{"formula": "Ru (0001), bare", "case": "reaction Hf(OtBu)4 → Hf(OtBu)3* + OtBu* (Hf(OtBu)4 = tetrakis(tert-butoxo)hafnium) at a full inhibitor layer of acetylacetone (enol) (bound by Hacac → C5H7O2* + ½ H2; 2.5 per nm²), 1.57 nm² cell", "xc": "r²SCAN+rVV10", "remark": "not checked against measurements; the inhibitors move aside, over an unknown barrier", "reaction energy from the separated reactants to the adsorbed products [eV]": -0.15}
{"formula": "the reaction Al(CH3)Br2* → AlBr2* + CH3* on Mo(111)", "xc": "r²SCAN+rVV10//rev-vdW-DF2", "remark": "this method puts whole depositions too far uphill", "energy change of the surface reaction, each species adsorbed on its own [eV]": 0.08}
{"formula": "reaction cod* → cyclo[CCH2CH2CHCHCH2CH2CH]* + H* on Ir(211)", "case": "cod: 1,5-cyclooctadiene", "xc": "RPBE//rev-vdW-DF2", "remark": "not checked against measurements", "energy change of the surface reaction, each species adsorbed on its own [eV]": -0.30}
{"formula": "Cu (111), bare", "case": "reaction Ru(tmm)(CO)3 → Ru(tmm)(CO)2* + CO* (Ru(tmm)(CO)3 = tricarbonyl(trimethylenemethane)ruthenium) at a full inhibitor layer of trichloro(propyl)silane (bound by Si(nPr)Cl3 → SiC3H7Cl2* + Cl*; 2.0 per nm²), less one molecule per cell,, 1.48 nm² cell", "xc": "optB88-vdW//r²SCAN+rVV10", "remark": "not checked against measurements; the inhibitors move aside, over an unknown barrier", "reaction energy from the separated reactants to the adsorbed products [eV]": -1.03}
{"formula": "otherwise clean Si(001)-2×1", "case": "reaction CH3* + H* → CH4(g) (recombinative desorption) at neighbouring atoms of two dimers in one row (Si-CH3 and Ge-H), 2.36 nm² cell", "xc": "HSE06-D3(BJ)//r²SCAN+rVV10", "remark": "not checked against measurements", "energy of reaction to the separated products [eV]": 1.23, "surface reaction energy excluding product desorption [eV]": 1.01, "desorption energy of the gaseous product [eV]": 0.23}
{"formula": "the reaction SiH4* → SiH3* + H* on Rh(111) precovered with 1.3 acac per nm²", "case": "1.57 nm² cell, acac: acetylacetonate", "xc": "RPBE//rev-vdW-DF2", "remark": "not checked against measurements; it may split as it lands; a bond is so stretched that an adsorbate may be little more than its pieces; an adsorbed state may be short-lived", "energy change of the surface reaction, each species adsorbed on its own [eV]": -2.00}
{"formula": "reaction Mo((CH3)3CN)2(N(CH3)2)2* → Mo((CH3)3CN)(N(CH3)2)2* + (CH3)3CN* on Si-terminated Mo3Si(110)", "xc": "RPBE//rev-vdW-DF2", "remark": "this method puts whole depositions too far uphill", "energy change of the surface reaction, each species adsorbed on its own [eV]": -1.03}
{"formula": "a-SiO2 slab with 4.1 surface OH per nm²", "case": "reaction [C2H3O2]* + MoCl5 → Cl* + [C2H3O2]MoCl4 at a full inhibitor layer of acetic acid (bound by AcOH + OH* → C2H3O2* + H2O; 3.4 per nm²), 1.45 nm² cell", "xc": "optB88-vdW//r²SCAN+rVV10", "remark": "not checked against measurements; one patch of a glass that a learned potential made; the slab has a lower form", "reaction energy from the separated reactants to the adsorbed products [eV]": -1.08, "energy of the separated products relative to the separated reactants [eV]": 0.03}
{"formula": "formation of TiBr3* and CH4* from Ti(CH3)Br3* and H* on Al-terminated γ-TiAl(110)", "xc": "RPBE//rev-vdW-DF2", "remark": "this method puts whole depositions too far uphill; may include the slab's own magnetism", "energy change of the surface reaction, each species adsorbed on its own [eV]": -0.30}
{"formula": "reaction acac* → CH3C(O)CHC(CH2)O* + H* on Si-terminated MnP-type RhSi(011) (axes b < a < c)", "case": "acac: acetylacetonate", "xc": "RPBE//rev-vdW-DF2", "remark": "not checked against measurements", "energy change of the surface reaction, each species adsorbed on its own [eV]": -0.31}
{"formula": "(2×1)-reconstructed Si(100) carrying one H on every dimer atom", "case": "etch step (*Si)2(*SiH)SiF + HF(g) + HF(g) → (*Si)2SiF2 + *SiH2 + HF(g) (HF breaking the Si-Si dimer bond, with a second HF as the proton's relay), 1.18 nm² cell", "xc": "ωB97M-V//r²SCAN+rVV10", "remark": "not checked against measurements; other bonds change too; the product probably lies well above its usual form", "net reaction energy including product desorption, relative to the separated reactants [eV]": 0.36}
{"formula": "the reaction C2H6* → C2H5* + H* on Si-terminated ZrSi2(021) (axes c < a < b)", "xc": "RPBE//rev-vdW-DF2", "remark": "not checked against measurements", "energy change of the surface reaction, each species adsorbed on its own [eV]": -0.38}
{"formula": "the reaction Al(CH3)3* + IrF6* → Al(CH3)3F* + IrF5* on Al/Ir-terminated IrAl(110)", "xc": "r²SCAN+rVV10//rev-vdW-DF2", "remark": "this method puts whole depositions too far uphill; a bond is so stretched that an adsorbate may be little more than its pieces; the surface itself rearranges", "energy change of the surface reaction, each species adsorbed on its own [eV]": -2.91}
{"formula": "amorphous Si44N62H26 (a model of SiN:H at 20 at.% H concentration)", "case": "reaction Si-N + H2 → Si-H + H-N of one molecule with one Si-N bond, at one 1.71 Å bond picked as typical, with the attacked Si bonded to 4 N, and the leaving N to 3 Si at angles of 111° and 131° to the bond", "xc": "rev-vdW-DF2 on r²SCAN+rVV10 geometries", "remark": "the same calculation in r2SCAN+rVV10 missed its lab check on reaction energies; the glass is a bond-switching model; the attacked bond doesn't fully break", "reaction energy ΔE referenced to the isolated molecule and the bare glass, negative if favorable [eV]": 1.73}
{"formula": "the reaction TaCp(CO)4* + H* → Ta(CO)4* + CpH* on Si-terminated TaSi2(10-12)", "xc": "r²SCAN+rVV10//rev-vdW-DF2", "remark": "this method puts whole depositions too far uphill; the surface itself rearranges", "energy change of the surface reaction, each species adsorbed on its own [eV]": -0.72}
{"formula": "reaction Sc(acac)* → Sc(CH3C(O)CHC(CH2)O)* + H* on Sc/Si-terminated ScSi(010) (axes c < a < b)", "case": "acac: acetylacetonate", "xc": "rev-vdW-DF2", "remark": "this method puts whole depositions too far uphill; the program warned about an electronic state", "energy change of the surface reaction, each species adsorbed on its own [eV]": 0.20}
{"formula": "a-HfO2 slab with 6.7 surface OH per nm²", "case": "reaction O-H* + Hf(MeCp)2Me(OMe) → O-Hf(MeCp)2(OMe)* + CH4 (Hf(MeCp)2Me(OMe) = methoxo(methyl)bis(methylcyclopentadienyl)hafnium) at a full inhibitor layer of bis(dimethylamino)dimethylsilane (bound by SiMe2(NMe2)2 + H* → SiC4H12N* + C2H7N; 1.7 per nm²), 1.19 nm² cell", "xc": "r²SCAN+rVV10", "remark": "not checked against measurements; a surface atom is drawn up, over an unknown barrier; one patch of a glass that a learned potential made", "reaction energy from the separated reactants to the adsorbed products [eV]": -0.91}
{"formula": "Hf2Si2O5N2 glass", "case": "reaction Hf-O + HF → Hf-F + H-O of one molecule with one Hf-O bond, at one 1.96 Å bond picked for a low product, with the attacked Hf bonded to 6 O, and the leaving O to 2 Hf at an angle of 147° to the bond", "xc": "r²SCAN on r²SCAN+rVV10 geometries", "remark": "the same calculation in r2SCAN+rVV10 missed its lab check on reaction energies; a learned potential made the glass; other bonds change too; the search is unsure in glasses with a metal; the molecule splits at another bond first; the attacked bond doesn't fully break", "reaction energy ΔE referenced to the isolated molecule and the bare glass, negative if favorable [eV]": -2.48}
{"formula": "reaction W((CH3)3CN)2(N(CH3)2)* → W((CH3)3CN)2* + N(CH3)2* on Si-terminated tetragonal WSi2(112)", "xc": "optB88-vdW//rev-vdW-DF2", "remark": "this method puts whole depositions too far uphill", "energy change of the surface reaction, each species adsorbed on its own [eV]": -0.68}
{"formula": "reaction CO* → C* + O* on Si-terminated C49-TiSi2(021) (axes a < c < b)", "xc": "r²SCAN+rVV10//rev-vdW-DF2", "remark": "not checked against measurements", "energy change of the surface reaction, each species adsorbed on its own [eV]": -1.84}
{"formula": "the reaction HI* + O* → OH* + I* on Si-terminated CoSi2(111)", "xc": "r²SCAN+rVV10//rev-vdW-DF2", "remark": "not checked against measurements", "energy change of the surface reaction, each species adsorbed on its own [eV]": -1.96}
{"formula": "wz-CoO(0001) with 5.7 bridging OH nm⁻², as a model of the native oxide on cobalt", "case": "reaction [C2H3O2]* + MoCl5 → Cl* + [C2H3O2]MoCl4* at a full inhibitor layer of acetic acid (bound by AcOH + OH* → C2H3O2* + H2O; 5.7 per nm²), 1.40 nm² cell", "xc": "HSE06-D3(BJ)//r²SCAN+rVV10", "remark": "not checked against measurements; its electronic state is in doubt; other bonds change too", "reaction energy from the separated reactants to the adsorbed products [eV]": -0.18}
{"formula": "a-Al2O3 slab with 7.2 surface OH per nm²", "case": "reaction O-H* + AlMe2(OiPr) → O-AlMe2* + iPrOH (AlMe2(OiPr) = isopropoxodimethylaluminium) at a full inhibitor layer of acetylacetone (enol) (bound by Hacac + OH* → C5H7O2* + H2O; 3.6 per nm²), less one molecule per cell,, 1.11 nm² cell", "xc": "ωB97M-V//r²SCAN+rVV10", "remark": "not checked against measurements; one patch of a glass that a learned potential made; the slab has a lower form", "energy of the separated products relative to the separated reactants [eV]": -1.12}
{"formula": "the reaction CH3CHCH2* → CH3CHCH* + H* on Co/Si-terminated CoSi(100)", "xc": "rev-vdW-DF2", "remark": "not checked against measurements", "energy change of the surface reaction, each species adsorbed on its own [eV]": 0.10}